Compound	Symmetry	Case	Method	Remark	Result
monoclinic Sn3Ge3Si10	Cm	neutral Sn-site vacancy (next to 3 Ge and 1 Sn), 32 atoms per supercell	PBEsol	-	calculated gap between filled and empty levels 0.000 eV
triclinic Rb2Pt4Se3S3	P1	-	r2SCANh	-	calculated band gap 1.81 eV
rhombohedral Hf2BTe	R-3m	neutral Te antisite on the B site, 28 atoms per supercell, pure elements as reference	HSE06	doubtful: it includes the strain energy of another functional's geometry	defect formation energy 0.94 eV
orthorhombic TiNiSi	Pnma	neutral Si vacancy, 24-atom cell, from the pure elements	LDA	doubtful: it includes the strain energy of another functional's geometry	defect formation energy 4.25 eV
monoclinic Sr6IrRhC6P4N2	Pm	-	r²SCAN	-	energy of formation -0.50 eV per atom
tetragonal Nb3Au2	I4/mmm	(110) slab, d_slab = 9.5 Å	vdW-DF2	-	calculated band gap 0.00 eV
monoclinic Ga7P2As2Sb3	Cm	neutral Ga antisite on the As site (site 1 of 2), 42 atoms per supercell, pure elements as reference	r2SCAN+D4	doubtful	defect formation energy 1.88 eV
rhombohedral LaNiCu2	R3m	(11-20) slab, d_slab = 4.1 Å	r2SCAN+rVV10	-	density of states within about 0.2 eV of the Fermi level 0.566 states/eV per atom
monoclinic Pb3SnSe4	C2/m	-	r²SCAN	-	volume 28.9 Å³ per atom
tetragonal Ba2CuTeO6	I4/mmm	neutral O-site vacancy (5-fold site), 30 atoms per supercell	PBEsol	-	mean outward shift of the defect site's first shell of neighbours 0.003 Å; largest shift of a host atom 0.107 Å
trigonal ScHfN	P3m1	(11-20) slab, d_slab = 6.4 Å	r²SCAN	-	work function 3.23 eV
FeRh5Pt4	P4/mmm	-	vdW-DF-cx	not the ground state	density of states within about 0.2 eV of the Fermi level 1.546 states/eV per atom; spin polarisation near the Fermi level 3.91 %; largest spin moment on one atom 2.389 μB